DFT results

lanthanum yttrium tantalum oxide (LaY<sub>4</sub>Ta<sub>2</sub>O<sub>12</sub>) in Cm / HSE / alloy formation enthalpy from the C2/m parent compounds La<sub>5</sub>Ta<sub>2</sub>O<sub>12</sub> and Y<sub>5</sub>Ta<sub>2</sub>O<sub>12</sub> 16.53 meV per atom